1. Mo substituting for Si at the coincidence interface of tetragonal MoSi2(110) with bcc Ta(110), interfacial area of 1.06 nm² per antisite, 3:7 surface-cell matching, rotated 24.7°, strains of 1.4% and -3.1% applied to Ta: DFT-PBEsol (remark: the same calculation in r2SCAN missed its lab check; an idealized interface, with no sites tried inside the Ta; the conductor would break within itself first) Rice-Wang change in the work of separation per antisite atom (negative if embrittling) (antisite atom on the Ta fracture surface) 1.28 eV
2. Si substituting for Co at the Σ9 (221)[1-10] symmetric tilt grain boundary in fluorite CoSi2, one antisite atom per 1.27 nm²: DFT-PBEsol (remark: not checked against measurements) Rice-Wang change in the work of separation per antisite atom (negative if embrittling) (antisite atom at its most stable site on either fracture surface) -1.16 eV
3. Ti on the Si site at the (131) twin boundary in C54 TiSi2, one antisite atom per 0.73 nm², with a the shortest axis and c the longest: DFT (r2SCAN) (remark: not checked against measurements) Rice-Wang change in the work of separation per antisite atom (negative if embrittling) (antisite atom left where the cleavage finds it) -0.01 eV, change in the work of separation per area (antisite atom left where the cleavage finds it) 0.00 J/m², free-surface segregation energy from a substitutional site in bulk TiSi2 (negative if bound) (antisite atom left where the cleavage finds it) -1.00 eV
4. Al_Ni substitutional defect at the coincidence-site interface of NiAl(110) and Ta-terminated WC-structured TaN(0001), antisite coverage of 1 per 1.51 nm², lattice matching 13:20 (surface cells), θ = 16.1°, ε(TaN) = 1.5%, -0.6%: DFT (r2SCAN) (remark: this method missed its lab check; an idealized interface, with no sites tried inside the TaN; the host has moments that may be an artifact; the conductor would break within itself first) Rice-Wang change in the work of separation per antisite atom (negative if embrittling) (antisite atom on the TaN fracture surface) -0.06 eV, change in the work of separation per area (antisite atom on the TaN fracture surface) -0.01 J/m²
5. Ni substituting for Al at the metastable form of the coincidence interface of NiAl(110) with N-terminated wurtzite AlN(000-1), one antisite atom per 0.93 nm², matched at 8:11 surface cells, rotated by 12.4°, AlN strained by 3.7% and -2.7%: RPBE (remark: the same calculation in r2SCAN missed its lab check; an idealized interface, with no sites tried inside the AlN; the clean interface may be only metastable; the conductor would break within itself first; the fracture surfaces are metastable) Rice-Wang change in the work of separation per antisite atom (negative if embrittling) (antisite atom on the NiAl fracture surface) 0.18 eV
6. Al in place of Ru at the Σ = 9 (221) symmetric tilt grain boundary (tilt axis [1-10]) in CsCl-type RuAl, Γ = 1/0.80 nm⁻² (antisite atoms): DFT (r2SCAN) (remark: not checked against measurements) Rice-Wang change in the work of separation per antisite atom (negative if embrittling) (antisite atom at its most stable site on either fracture surface) -0.86 eV, change in the work of separation per area (antisite atom at its most stable site on either fracture surface) -0.17 J/m², free-surface segregation energy from a substitutional site in bulk RuAl (negative if bound) (antisite atom at its most stable site on either fracture surface) -1.68 eV
7. Ru substituting for Al at the RuAl(110)/N-terminated TiN(111) coincidence interface, antisite coverage of 1 per 1.64 nm², lattice matching 13:21 (surface cells), θ = 11.3°, ε(TiN) = 1.7%, -1.2%: DFT (r2SCAN) (remark: this method missed its lab check; an idealized interface, with no sites tried inside the TiN; the host has moments that may be an artifact) Rice-Wang change in the work of separation per antisite atom (negative if embrittling) (antisite atom on the RuAl fracture surface) 0.03 eV, change in the work of separation per area (antisite atom on the RuAl fracture surface) 0.00 J/m²
8. Co substituting for Si at the coincidence interface of B20 CoSi(001) with N-terminated TiN(111), antisite coverage of 1 per 1.15 nm², lattice matching 6:15 (surface cells), θ = 0°, ε(TiN) = 1.5%, -2.4%: DFT (r2SCAN) (remark: this method missed its lab check; an idealized interface, with no sites tried inside the TiN; the host has moments that may be an artifact; the interface was relaxed in a higher electronic state) Rice-Wang change in the work of separation per antisite atom (negative if embrittling) (antisite atom on the CoSi fracture surface) 0.91 eV, change in the work of separation per area (antisite atom on the CoSi fracture surface) 0.13 J/m²
9. RhAl (CsCl prototype), Σ3 (112)[1-10] symmetric tilt grain boundary, Al on Rh site, Γ = 1/0.87 nm⁻² (antisite atoms): DFT (r2SCAN) (remark: not checked against measurements) Rice-Wang change in the work of separation per antisite atom (negative if embrittling) (antisite atom at its most stable site on either fracture surface) -1.57 eV, change in the work of separation per area (antisite atom at its most stable site on either fracture surface) -0.29 J/m², free-surface segregation energy from a substitutional site in bulk RhAl (negative if bound) (antisite atom at its most stable site on either fracture surface) -2.87 eV
10. Sc_Al at the Σ11 (113)[1-10] symmetric tilt boundary in L1_2-ordered Al3Sc, Γ = 1/1.11 nm⁻² (antisite atoms): DFT (r2SCAN) (remark: not checked against measurements) Rice-Wang change in the work of separation per antisite atom (negative if embrittling) (antisite atom at its most stable site on either fracture surface) -0.44 eV, change in the work of separation per area (antisite atom at its most stable site on either fracture surface) -0.06 J/m², free-surface segregation energy from a substitutional site in bulk Al3Sc (negative if bound) (antisite atom at its most stable site on either fracture surface) -1.04 eV
11. Mo substituting for Si at the coincidence interface of tetragonal MoSi2(110) with Si-terminated 3C-SiC(111), antisite coverage of 1 per 0.71 nm², lattice matching 4:9 (surface cells), θ = 0.1°, ε(SiC) = -2%, -2.3%: DFT (r2SCAN) (remark: this method missed its lab check; an idealized interface, with no sites tried inside the SiC) Rice-Wang change in the work of separation per antisite atom (negative if embrittling) (antisite atom on the MoSi2 fracture surface) 0.50 eV, change in the work of separation per area (antisite atom on the MoSi2 fracture surface) 0.11 J/m²
12. Ni substituting for Si at the (111) twin boundary in MnP-type NiSi, one antisite atom per 1.14 nm²: RPBE (remark: not checked against measurements; a lower, rearranged form isn't counted; the cut leaves faces that lie above the crystal's plain ones) Rice-Wang change in the work of separation per antisite atom (negative if embrittling) (antisite atom left where the cleavage finds it) 0.37 eV
13. W-for-Si substitution at the CSL interface of tetragonal WSi2(110) and TiN(111) (Ti-terminated), antisite coverage of 1 per 0.71 nm², lattice matching 4:9 (surface cells), θ = 0.2°, ε(TiN) = 1.2%, 0.4%: RPBE (remark: the same calculation in r2SCAN missed its lab check; an idealized interface, with no sites tried inside the TiN; the conductor would break within itself first) Rice-Wang change in the work of separation per antisite atom (negative if embrittling) (antisite atom on the TiN fracture surface) 2.44 eV
14. Al substituting for Ni at the coincidence interface of NiAl(110) with bcc Ta(110), interfacial area of 0.70 nm² per antisite, 2:3 surface-cell matching, rotated 0°, strains of 0.1% and 0.1% applied to Ta: DFT-PBEsol (remark: the same calculation in r2SCAN missed its lab check; an idealized interface, with no sites tried inside the Ta; the conductor would break within itself first) Rice-Wang change in the work of separation per antisite atom (negative if embrittling) (antisite atom on the NiAl fracture surface) -0.69 eV
15. Ni-for-Si substitution at the Σ11 (113)[1-10] symmetric tilt grain boundary in cubic fluorite-type NiSi2, Γ = 1/0.72 nm⁻² (antisite atoms): DFT-PBEsol (remark: not checked against measurements) Rice-Wang change in the work of separation per antisite atom (negative if embrittling) (antisite atom left where the cleavage finds it) 1.19 eV
16. Al substituting for Ir at the metastable form of the coincidence interface of IrAl(110) with O-terminated α-quartz SiO2(0001), antisite coverage of 1 per 1.27 nm², lattice matching 10:6 (surface cells), θ = 0°, ε(SiO2) = 1.4%, -0.6%: DFT-PBEsol (remark: the same calculation in r2SCAN missed its lab check; an idealized interface, with no sites tried inside the SiO2; the partner has distorted; the clean interface may be only metastable; the conductor would break within itself first; the fracture surfaces are metastable; the bare oxygen-rich face may have a lower form) Rice-Wang change in the work of separation per antisite atom (negative if embrittling) (antisite atom on the IrAl fracture surface) 0.86 eV